CsRbOsO4 (C2) / SevenNet-l3i5 (machine-learned potential) / average volume per atom 29.2 Å3/atom
intermetallic Ti2WAl2 (No. 12) / HSE06 (remark: without LO-TO splitting) / highest-frequency Γ mode without LO–TO splitting 340 cm^-1